Simulation summary

DFT (r2SCAN) gives tetragonal Sr3Y2Fe2Nb2As2N6S (space group I4/mmm) a density ρ of 5.43 g/cc and an atomisation energy per atom of 5.46 eV atom⁻¹. vdW-DF3-opt2 predicts that monoclinic SbTeSe (space group C2/m) has a density ρ of 6.08 g/cc, an energy relative to competing phases of 69 meV atom⁻¹ and a density of states at the Fermi level of 0.27 per eV per atom. DFT (r2SCAN) gives monoclinic MgB12H9 (space group Cm) a density ρ of 1.05 g/cc and an atomisation energy per atom of 4.66 eV atom⁻¹. DFT (r2SCAN) gives orthorhombic V3O4 (space group Fdd2) a density ρ of 5.11 g/cc, an energy relative to competing phases of -2 meV atom⁻¹ and a density of states at the Fermi level of 0.20 per eV per atom. r2SCAN+rVV10 gives trigonal HgGa2S2 (space group P3m1) a density ρ of 5.78 g/cc, an energy relative to competing phases of 251 meV atom⁻¹ and an atomisation energy per atom of 2.96 eV atom⁻¹. DFT (r2SCAN) gives monoclinic Sr2Y2Se5 (space group C2/m) (nonmagnetic calculation) a density ρ of 4.50 g/cc and an atomisation energy per atom of 4.99 eV atom⁻¹. DFT (r2SCAN) gives hexagonal CuIr2O5 (space group P63/mmc) a density ρ of 9.77 g/cc, an energy relative to competing phases of 294 meV atom⁻¹, an atomisation energy per atom of 4.65 eV atom⁻¹ and a density of states at the Fermi level of 0.49 per eV per atom. DFT (r2SCAN) predicts that rhombohedral BaCu3 (space group R-3m) (nonmagnetic calculation) has a density ρ of 6.00 g/cc, an atomisation energy per atom of 3.37 eV atom⁻¹ and a density of states at the Fermi level of 0.595 per eV per atom. DFT (r2SCAN) gives monoclinic CoAl2Si (space group P21/c) a density ρ of 4.37 g/cc, an energy relative to competing phases of 52 meV atom⁻¹, an atomisation energy per atom of 4.45 eV atom⁻¹ and a density of states at the Fermi level of 0.27 per eV per atom. r2SCAN+U gives MgFe4O5 (space group P-1) a density ρ of 5.38 g/cc and an energy relative to competing phases of 23 meV atom⁻¹. r2SCAN+rVV10 predicts that monoclinic Y2Sc2ZrP3 (space group P21/m) has a density ρ of 4.49 g/cc, an energy relative to competing phases of 108 meV atom⁻¹, an atomisation energy per atom of 5.51 eV atom⁻¹ and a density of states at the Fermi level of 0.60 per eV per atom. DFT (r2SCAN) predicts that monoclinic CrGeO3(OH) (space group Cc) has a density ρ of 5.29 g/cc, an energy relative to competing phases of 36 meV atom⁻¹ and an atomisation energy per atom of 4.86 eV atom⁻¹.